Computed values

| Formula | Symmetry | Method | ΔE$_f$ [eV atom⁻¹] |
|---|---|---|---|
| Cd3Te2Cl2 | I213 | mBEEF | -0.80 |
| tetragonal NbMnRu$_2$ | P4/mmm | PBEsol | -0.12 |
| SrLa2O2F4 | I4/mmm | HSE06 | -3.89 |
| monoclinic Sr$_2$LaNbO$_6$ | C2/m | HSE06 | -3.10 |